Simulation summary

rhombohedral Y2Ni2Se(11-20) slab in R-3m, #166, thickness t = 7.8 Å; r2SCAN meta-GGA; mean NN distance 2.571 Å; geometric slab thickness excluding atomic radii 6.030 Å; smallest interatomic separation 2.258 Å
tetragonal RuPt(110) slab in P4/mmm, #123, thickness t = 11.4 Å; r2SCAN meta-GGA; mean NN distance 2.655 Å; geometric slab thickness excluding atomic radii 9.525 Å; smallest interatomic separation 2.597 Å
hexagonal CaZnSi(11-20) slab in P6_3/mmc, #194, thickness t = 10.4 Å; r2SCAN meta-GGA; mean NN distance 2.595 Å; geometric slab thickness excluding atomic radii 8.634 Å; smallest interatomic separation 2.318 Å
monoclinic PdAuBi4(010) slab in P2_1/c, #14, thickness t = 13.6 Å; r2SCAN meta-GGA; mean NN distance 2.758 Å; geometric slab thickness excluding atomic radii 11.70 Å; smallest interatomic separation 2.721 Å